Computed values

LaRuIn5 (P4/mmm) by DFT (r2SCAN) -> shear modulus 43.3 GPa, tensile modulus 109 GPa, Poisson's ratio 0.25, density 7.96 g/cm³, bulk modulus of elasticity 73.6 GPa, A_U 0.04